Calculated properties

LDA run on GaB3N2As2 (Pmm2) finished: formation energy = 0.0 eV/atom